DFT results

When Ba2InTeS5 in Cmc21 is calculated with r2SCAN+rVV10, the Ba 5d contribution to N(EF) in states per eV per Ba atom is 0.021, the In 5s contribution to N(EF) in states per eV per In atom is 0.001, the In 5p contribution to N(EF) in states per eV per In atom is 0.004, the Te 5s contribution to N(EF) in states per eV per Te atom is 0.003, the Te 5p contribution to N(EF) in states per eV per Te atom is 0.29 and the S 3p contribution to N(EF) in states per eV per S atom is 0.041. When hexagonal PtRhMg4Si2 in P-6m2 is calculated with r2SCAN, the Rh 4d contribution to N(EF) in states per eV per Rh atom is 0.21, the Pt 5d contribution to N(EF) in states per eV per Pt atom is 0.12 and the Si 3p contribution to N(EF) in states per eV per Si atom is 0.28. We ran r2SCAN on cubic Sn5Ru3Sc2 in I-43m and found that its Sc 3d contribution to N(EF) in states per eV per Sc atom is 0.36, its Ru 4d contribution to N(EF) in states per eV per Ru atom is 0.49, its Sn 5s contribution to N(EF) in states per eV per Sn atom is 0.048 and its Sn 5p contribution to N(EF) in states per eV per Sn atom is 0.38. When triclinic Hf13S24 in P-1 is calculated with r2SCAN, the Hf 5d contribution to N(EF) in states per eV per Hf atom is 0.62 and the S 3p contribution to N(EF) in states per eV per S atom is 0.082. When cubic IrMgSb in F-43m is calculated with r2SCAN, the Ir 5d contribution to N(EF) in states per eV per Ir atom is 0.73, the Sb 5s contribution to N(EF) in states per eV per Sb atom is 0.054 and the Sb 5p contribution to N(EF) in states per eV per Sb atom is 0.63. We ran r2SCAN on tetragonal CuRh12Fe3 in P4/mmm and found that its Fe 3d contribution to N(EF) in states per eV per Fe atom is 0.41, its Rh 4d contribution to N(EF) in states per eV per Rh atom is 0.92 and its Cu 3d contribution to N(EF) in states per eV per Cu atom is 0.35. We ran r2SCAN on tetragonal InPtMg2Ba in I4mm and found that its Ba 5d contribution to N(EF) in states per eV per Ba atom is 0.86, its Pt 5d contribution to N(EF) in states per eV per Pt atom is 0.20, its In 5s contribution to N(EF) in states per eV per In atom is 0.055 and its In 5p contribution to N(EF) in states per eV per In atom is 1.26. When rhombohedral InRh8La3 in R3m is calculated with r2SCAN, the La 5d contribution to N(EF) in states per eV per La atom is 0.51, the La 4f contribution to N(EF) in states per eV per La atom is 0.082, the Rh 4d contribution to N(EF) in states per eV per Rh atom is 1.01, the In 5s contribution to N(EF) in states per eV per In atom is 0.50 and the In 5p contribution to N(EF) in states per eV per In atom is 0.21. When Co3Ir5 in C2/c is calculated with r2SCAN, the Co 3d contribution to N(EF) in states per eV per Co atom is 0.96 and the Ir 5d contribution to N(EF) in states per eV per Ir atom is 0.76. When tetragonal InMoNb14 in P4/mmm is calculated with r2SCAN, the Nb 4d contribution to N(EF) in states per eV per Nb atom is 1.06, the Mo 4d contribution to N(EF) in states per eV per Mo atom is 0.73, the In 5s contribution to N(EF) in states per eV per In atom is 0.077 and the In 5p contribution to N(EF) in states per eV per In atom is 0.35. When Sr5Ag2N in Fmmm is calculated with r2SCAN+rVV10, the Sr 4d contribution to N(EF) in states per eV per Sr atom is 0.72, the Ag 4d contribution to N(EF) in states per eV per Ag atom is 0.023 and the N 2p contribution to N(EF) in states per eV per N atom is 0.22. When La2Rh3PdSn2 in P3m1 is calculated with r2SCAN, the La 5d contribution to N(EF) in states per eV per La atom is 0.53, the La 4f contribution to N(EF) in states per eV per La atom is 0.057, the Rh 4d contribution to N(EF) in states per eV per Rh atom is 0.39, the Pd 4d contribution to N(EF) in states per eV per Pd atom is 0.16, the Sn 5s contribution to N(EF) in states per eV per Sn atom is 0.026 and the Sn 5p contribution to N(EF) in states per eV per Sn atom is 0.48. We ran r2SCAN on Ti6IrIn in Pm-3 and found that its Ti 3d contribution to N(EF) in states per eV per Ti atom is 1.25, its Ir 5d contribution to N(EF) in states per eV per Ir atom is 0.35, its In 5s contribution to N(EF) in states per eV per In atom is 0.050 and its In 5p contribution to N(EF) in states per eV per In atom is 0.24. When orthorhombic FeUSi in Pnma is calculated with r2SCAN, the U 6d contribution to N(EF) in states per eV per U atom is 0.27, the U 5f contribution to N(EF) in states per eV per U atom is 1.07, the Fe 3d contribution to N(EF) in states per eV per Fe atom is 0.48 and the Si 3p contribution to N(EF) in states per eV per Si atom is 0.30. We ran r2SCAN on SrRu4P12 in Im-3 and found that its Sr 4d contribution to N(EF) in states per eV per Sr atom is 0.11, its Ru 4d contribution to N(EF) in states per eV per Ru atom is 0.39 and its P 3p contribution to N(EF) in states per eV per P atom is 0.14. When orthorhombic In2BiSe4 in Imma is calculated with r2SCAN+rVV10, the Bi 6s contribution to N(EF) in states per eV per Bi atom is 0.003, the Bi 6p contribution to N(EF) in states per eV per Bi atom is 0.11, the In 5s contribution to N(EF) in states per eV per In atom is 0.29, the In 5p contribution to N(EF) in states per eV per In atom is 0.12 and the Se 4p contribution to N(EF) in states per eV per Se atom is 0.14. We ran r2SCAN on LaCoRhGa2 in P21/m and found that its La 5d contribution to N(EF) in states per eV per La atom is 0.68, its La 4f contribution to N(EF) in states per eV per La atom is 0.064, its Co 3d contribution to N(EF) in states per eV per Co atom is 0.92, its Rh 4d contribution to N(EF) in states per eV per Rh atom is 0.30, its Ga 4s contribution to N(EF) in states per eV per Ga atom is 0.036 and its Ga 4p contribution to N(EF) in states per eV per Ga atom is 0.34. We ran r2SCAN on orthorhombic Ga3RhZr3 in Cmcm and found that its Zr 4d contribution to N(EF) in states per eV per Zr atom is 1.20, its Rh 4d contribution to N(EF) in states per eV per Rh atom is 0.65, its Ga 4s contribution to N(EF) in states per eV per Ga atom is 0.032 and its Ga 4p contribution to N(EF) in states per eV per Ga atom is 0.23. We ran r2SCAN on rhombohedral Pt4Co in R-3m and found that its Co 3d contribution to N(EF) in states per eV per Co atom is 1.21 and its Pt 5d contribution to N(EF) in states per eV per Pt atom is 1.04. We ran r2SCAN on orthorhombic ReDy2C2 in Pnma and found that its Dy 5d contribution to N(EF) in states per eV per Dy atom is 0.42, its Re 5d contribution to N(EF) in states per eV per Re atom is 0.48 and its C 2p contribution to N(EF) in states per eV per C atom is 0.13. When tetragonal MnSr4As4 in P4_2/nmc is calculated with r2SCAN+rVV10, the Sr 4d contribution to N(EF) in states per eV per Sr atom is 0.13, the Mn 3d contribution to N(EF) in states per eV per Mn atom is 0.32, the As 4s contribution to N(EF) in states per eV per As atom is 0.011 and the As 4p contribution to N(EF) in states per eV per As atom is 0.31. We ran r2SCAN on hexagonal PdIr2Mg3Y3 in P-62m and found that its Y 4d contribution to N(EF) in states per eV per Y atom is 0.86, its Ir 5d contribution to N(EF) in states per eV per Ir atom is 0.38 and its Pd 4d contribution to N(EF) in states per eV per Pd atom is 0.10. We ran r2SCAN on hexagonal Hg3Ca in P6_3/mmc and found that its Ca 3d contribution to N(EF) in states per eV per Ca atom is 0.53 and its Hg 5d contribution to N(EF) in states per eV per Hg atom is 0.010. When trigonal Al4Ti8CN3 in P-3m1 is calculated with r2SCAN, the Ti 3d contribution to N(EF) in states per eV per Ti atom is 0.76, the Al 3p contribution to N(EF) in states per eV per Al atom is 0.14, the C 2p contribution to N(EF) in states per eV per C atom is 0.027 and the N 2p contribution to N(EF) in states per eV per N atom is 0.037. When tetragonal PtPd2Ru in P4mm is calculated with r2SCAN, the Ru 4d contribution to N(EF) in states per eV per Ru atom is 1.89, the Pd 4d contribution to N(EF) in states per eV per Pd atom is 0.80 and the Pt 5d contribution to N(EF) in states per eV per Pt atom is 0.80. We ran r2SCAN on orthorhombic Zn6Pd5Ni in Cmmm and found that its Ni 3d contribution to N(EF) in states per eV per Ni atom is 0.33, its Pd 4d contribution to N(EF) in states per eV per Pd atom is 0.10 and its Zn 3d contribution to N(EF) in states per eV per Zn atom is 0.007. When cubic RuMoV2 in Fm-3m is calculated with r2SCAN, the V 3d contribution to N(EF) in states per eV per V atom is 0.35, the Mo 4d contribution to N(EF) in states per eV per Mo atom is 0.25 and the Ru 4d contribution to N(EF) in states per eV per Ru atom is 0.13. When rhombohedral NiBaSi2 in R-3m is calculated with r2SCAN, the Ba 5d contribution to N(EF) in states per eV per Ba atom is 0.59, the Ni 3d contribution to N(EF) in states per eV per Ni atom is 0.28 and the Si 3p contribution to N(EF) in states per eV per Si atom is 0.30. When Sc4PdAu3 in Pmmm is calculated with r2SCAN, the Sc 3d contribution to N(EF) in states per eV per Sc atom is 0.77, the Pd 4d contribution to N(EF) in states per eV per Pd atom is 0.21 and the Au 5d contribution to N(EF) in states per eV per Au atom is 0.098. When orthorhombic Cd3Y in Cmcm is calculated with r2SCAN, the Y 4d contribution to N(EF) in states per eV per Y atom is 1.09 and the Cd 4d contribution to N(EF) in states per eV per Cd atom is 0.010. When B2 AuCd in Pm-3m is calculated with r2SCAN, the Au 5d contribution to N(EF) in states per eV per Au atom is 0.045 and the Cd 4d contribution to N(EF) in states per eV per Cd atom is 0.005. We ran r2SCAN on NbMn2Al5 in I4/mmm and found that its Nb 4d contribution to N(EF) in states per eV per Nb atom is 0.76, its Mn 3d contribution to N(EF) in states per eV per Mn atom is 0.71 and its Al 3p contribution to N(EF) in states per eV per Al atom is 0.14.